{"compound": "methylated a-SiO2 (SiOCH model) with 2.8 Si-CH3 and 1.4 OH per nm²", "system": "H2 adsorbed on a full inhibitor layer of (dimethylamino)dimethyl(octyl)silane (bound by SiMe2(nOct)(NMe2) + H* → SiC10H23* + C2H7N; 0.7 per nm²), 1.45 nm² supercell", "method": "transition-state theory on rev-vdW-DF2//r2SCAN+rVV10", "remark": "r2SCAN+rVV10 missed its lab check on layers' densities and losses; one patch of a glass that a learned potential made; the slab may have a lower form", "log10 of the molecular desorption rate constant in s⁻¹ at 250 °C": 13.0, "log10 of the molecular desorption rate constant in s⁻¹ at 350 °C": 13.0, "log10 of the molecular desorption rate constant in s⁻¹ at 450 °C": 12.9}
{"compound": "0.25 ML O(hcp)/Ru(0001) in the (2×2) phase", "system": "reaction O-[C3H9Si]* + Hf(NMe2)4 → O-Hf(NMe2)3* + [C3H9Si]NMe2 (Hf(NMe2)4 = tetrakis(dimethylamido)hafnium) at a full inhibitor layer of (dimethylamino)trimethylsilane (bound by SiMe3(NMe2) → SiC3H9* + C2H6N*; 1.1 per nm²), 1.76 nm² supercell", "method": "optB88-vdW//r2SCAN+rVV10", "remark": "not checked against measurements; a higher saddle may lie on the way; an unconfirmed saddle", "apparent activation energy relative to the separated reactants [eV]": -0.19, "activation barrier relative to the adsorbed state [eV]": 0.98}
{"compound": "non-crystalline HfO2 with 6.7 surface OH groups per square nanometer", "system": "reaction C8H11O3Si* + H* → C8H12O3Si at a full inhibitor layer of trimethoxy(phenyl)silane (bound by SiPh(OMe)3 + H* → SiC8H11O2* + CH4O; 2.5 per nm²), 1.19 nm² supercell", "method": "transition-state theory on ωB97M-V//r2SCAN+rVV10", "remark": "r2SCAN+rVV10 missed its lab check on layers' densities and losses; an unconfirmed saddle; one patch of a glass that a learned potential made; the loss may only thin the layer; with estimated vibrations", "log10 of net reaction events per site per second at 150 °C, disregarding competing reactions": -5.5, "log10 of net reaction events per site per second at 250 °C, disregarding competing reactions": -0.3, "log10 of net reaction events per site per second at 350 °C, disregarding competing reactions": 2.8, "log10 of net reaction events per site per second at 450 °C, disregarding competing reactions": 4.4}
{"compound": "clean Mo(110) surface", "system": "reaction C3H4F3S* → C3H4F3* + S* at a full inhibitor layer of CF3C2H4SH (bound by CF3C2H4SH → C3H4SF3* + ½ H2; 5.9 per nm²), 1.54 nm² supercell", "method": "transition-state theory on r2SCAN+rVV10", "remark": "this method missed its lab check on layers' densities and losses; the products may lie far above their lowest places; the top and products are at different molecules of the layer; with estimated vibrations", "log10(k_−1/s⁻¹) for the reverse step at 250 °C": 2.6}
{"compound": "disordered RuO2 layer on Ru(0001), with 3.8 OH per nm² (a model of ruthenium's native oxide)", "system": "reaction O-H* + Ti(NMe2)4 → O-Ti(NMe2)3* + HNMe2 (Ti(NMe2)4 = tetrakis(dimethylamido)titanium), 1.57 nm² cell", "method": "rev-vdW-DF2//r2SCAN+rVV10", "remark": "not checked against measurements; its electronic state is in doubt; one patch of a glass that a learned potential made", "reaction energy before product desorption, relative to the separated reactants [eV]": -3.02, "ΔE, separated reactants → separated products [eV]": -2.13, "energy required to desorb the gaseous product [eV]": 0.89}
{"compound": "a-MoO3 surface (4.1 OH nm⁻²) representing the native oxide of molybdenum", "system": "reaction Ru(tmm)(CO)3 → Ru(tmm)(CO)2* + CO (Ru(tmm)(CO)3 = tricarbonyl(trimethylenemethane)ruthenium) at a full inhibitor layer of pyridine (bound by pyridine → C5H4N* + H*; 2.0 per nm²), less one molecule per cell,, surface cell area 1.46 nm², p = 10 Pa", "method": "transition-state theory on HSE06-D3(BJ)//r2SCAN+rVV10", "remark": "not checked against measurements; from a constrained structure, not a true saddle; one patch of a glass that a learned potential made; with estimated vibrations", "log10 of net reaction events per site per second at 150 °C, disregarding competing reactions": -14.2, "log10 of net reaction events per site per second at 250 °C, disregarding competing reactions": -11.4, "log10 of net reaction events per site per second at 350 °C, disregarding competing reactions": -9.5}
{"compound": "bare Cu(110)", "system": "bis(ethylcyclopentadienyl)ruthenium adsorbed on a full inhibitor layer of (dimethylamino)trimethylsilane (bound by SiMe3(NMe2) → SiC5H14N* + ½ H2; 1.9 per nm²), less one molecule per cell,, 1.08 nm² cell, gas at 10 Pa", "method": "transition-state theory on rev-vdW-DF2//r2SCAN+rVV10", "remark": "not checked against measurements; with estimated vibrations", "base-10 logarithm of the equilibrium fractional coverage of the intact adsorbate at 250 °C, without reactions": -2.4}
{"compound": "Si(100)-(2×1), with one OH and one H on each dimer, and every OH on the same side of the row", "system": "reaction Si-H* + Hf(NEtMe)4 → Si-Hf(NEtMe)3* + HNEtMe (Hf(NEtMe)4 = tetrakis(ethylmethylamido)hafnium), 1.18 nm² cell, gas at 10 Pa", "method": "transition-state theory on rev-vdW-DF2//r2SCAN+rVV10", "remark": "this method missed its lab check on sticking probabilities; crowded by its periodic images; with estimated vibrations", "common logarithm of the forward reaction rate coefficient (per second, from the adsorbed state) at 250 °C": 3.7}